{"compound": "SrNi6Ge4", "space_group": "P-6m2", "method": "r²SCAN", "width of hyperbolic range [eV]": 0.00, "mean interband ε2 from 800 to 2500 nm": 38}